Simulation summary

hydroxylated α-Al2O3(0001), with 15.3 bridging OH per nm², Ru atom (in a molecule with no bond to the surface; bonded to 10 C) of intact adsorbed (benzene)(1,3-cyclohexadiene)ruthenium, coverage 0.73 per nm² by r2SCAN+rVV10 → shortest bond length Ru-C 2.14 Å, longest bond length Ru-C 2.27 Å, height above the adsorbate-free surface's top heavy atom 3.9 Å
bare Ru(0001) surface, Ru atom (bonded to 5 C, and to 4 Ru of the surface) of intact adsorbed (benzene)(1,3-cyclohexadiene)ruthenium, adsorbate coverage of 0.99 per nm² by r2SCAN+rVV10 (remark: partly dissociated, with a bond stretched by over 18%) → shortest bond length Ru-C 2.15 Å, longest bond length Ru-C 2.33 Å, shortest bond length Ru-Ru (to the surface) 2.42 Å, longest bond length Ru-Ru (to the surface) 3.17 Å, height above the adsorbate-free surface's top heavy atom 1.9 Å